DFT results

Calculations on the (10-10) surface of hexagonal Au2Cu [P-62m, No. 189] (film 13.0 angstroms in thickness) with PBEsol yield a work function φ of 5.06 eV.
Calculations on a thin (110)-oriented layer of MgPdAuZn (≈13 Å thick, Au → Ag substitution at the outermost Au sites) with r2SCAN yield a work function φ of 4.31 eV.
With BEEF-vdW, we obtain for the (101) surface of tetragonal BaRh2Ge2 [I4/mmm, No. 139] (film 11.8 angstroms in thickness) a work function φ of 4.25 eV.
Calculations on the (110) surface of Ga2GeBi [I-42d] (10.6 Å film) with PBEsol yield a work function φ of 4.34 eV.
Calculations on the (001) surface of orthorhombic CaRhSn2 [Cmcm, No. 63] (film 7.5 angstroms in thickness) with PBEsol yield a work function φ of 3.98 eV.
With r2SCAN, we obtain for a thin (11-20)-oriented layer of Mg2YAs2 (roughly 11 angstroms thick, using the ordered phase's crystallographic axes, outermost magnesium atoms replaced by cadmium) a work function φ of 4.10 eV.
With HSE06, we obtain for a (001) film of Sr3AgIn (about 11 Å thick ({110} on the underlying tetragonal axes)) a work function φ of 2.94 eV.
Calculations on the (101) surface of Zr4TiZn5 [P4/mmm] (12.7 Å film) with HSE06 (remark: doubtful) yield a work function φ of 3.78 eV.
With rev-vdW-DF2, we obtain for the (0001) surface of Hf6In2N [P-3m1] (10.2 Å film) a work function φ of 4.68 eV.
Calculations on the (100) surface of tetragonal In5N2P2Sb [I-4m2, No. 119] (film 5.9 angstroms in thickness) with HSE06 yield a work function φ of 4.21 eV.
With r2SCAN, we obtain for a (101) film of Ti5Sb3 (about 7 Å thick, with Zr for the outermost Ti) a work function φ of 3.68 eV.
Calculations on the (11-20) surface of rhombohedral Ir3Co4 [R3m, No. 160] (film 3.9 angstroms in thickness) with r2SCAN yield a work function φ of 4.56 eV.
With PBEsol, we obtain for the (11-20) surface of Sc2In2S [R-3m] (7.0 Å film) a work function φ of 3.37 eV.
With BEEF-vdW, we obtain for the (001) surface of orthorhombic ZrNiSi2 [Cmcm, No. 63] (film 7.6 angstroms in thickness) a work function φ of 4.54 eV.
With HISS, we obtain for a (010) film of Ru2CuAl3 (about 12 Å thick ({110} on the underlying cubic axes), with Co for the outermost Ru) (remark: doubtful) a work function φ of 4.76 eV.
Calculations on the (11-20) surface of Ta4C2N [R-3m] (7.8 Å film) with PBEsol yield a work function φ of 3.81 eV.
Calculations on the (10-10) surface of hexagonal SrAu2In [P6_3/mmc, No. 194] (film 8.3 angstroms in thickness) with WC yield a work function φ of 3.04 eV.
Calculations on the (110) surface of tetragonal BaAg2Sb2 [P4/nmm, No. 129] (film 7.2 angstroms in thickness) with HSE06 yield a work function φ of 4.20 eV.
Calculations on the (001) surface of orthorhombic vanadium monoboride (VB) [Pnma, No. 62] (film 6.4 angstroms in thickness) with PBEsol yield a work function φ of 4.46 eV.
Calculations on the neutral V_Hf defect (site 2 of 2) in a sheet of Hf3TiSe8 (36 atoms per supercell) with WC yield a work function φ of 6.04 eV.
Calculations on the (11-20) surface of rhombohedral SrRhF6 [R-3m, No. 166] (film 3.6 angstroms in thickness) with PBEsol yield a work function φ of 6.99 eV.
With PBEsol, we obtain for the (110) surface of B1 americium monophosphide (film 8.0 angstroms in thickness) a work function φ of 3.28 eV.
With r2SCAN, we obtain for the (100) surface of tetragonal Mn4RhCo3 [I4/mmm, No. 139] (film 6.1 angstroms in thickness) a work function φ of 4.32 eV.
With LDA, we obtain for the (11-20) surface of Sc2O [P-3m1] (4.8 Å film) a work function φ of 2.47 eV.
Calculations on the (100) surface of monoclinic TiNbGe2Si2 [C2, No. 5] (film 4.3 angstroms in thickness) with PBEsol yield a work function φ of 4.40 eV.
Calculations on the (100) surface of tetragonal Heusler MnRh2Sb (film 6.1 angstroms in thickness) with r2SCAN yield a work function φ of 4.42 eV.
Calculations on the (0001) surface of rhombohedral Ag7Cu2 [R-3, No. 148] (film 13.6 angstroms in thickness) with HISS yield a work function φ of 4.40 eV.
With LDA, we obtain for the (11-20) surface of IrRhZn4Si2 [P-6m2] (4.0 Å film) a work function φ of 4.69 eV.
Calculations on the (111) surface of cubic CmPd3 [Pm-3m, No. 221] (film 9.4 angstroms in thickness) with HSE06 (remark: not the ground state) yield a work function φ of 3.80 eV.
With LDA, we obtain for a freestanding sheet of ZrSnTe4 a work function φ of 5.56 eV.
With HSE06, we obtain for the (100) surface of tetragonal RuNbO4 [P-42_1m, No. 113] (film 7.2 angstroms in thickness) a work function φ of 6.30 eV.
Calculations on a freestanding sheet of monoclinic Ta2W3S10 [Cm, No. 8] (thickness of 2 layers) with r2SCAN-L yield a work function φ of 5.78 eV.